formula  symmetry  method  DOS near E_F (about ±0.4 eV) [states/eV per atom]
CoPtNi3Al3  Amm2  vdW-DF2  0.670